Computed values

crystal; space group; system; theory; remark; surface energy [J/m²]
rhombohedral PtAu; R-3m, rhombohedral; (10-10) surface plane, 6.5 Å thick layer; r²SCAN; doubtful: it includes the strain energy of another functional's geometry; 1.40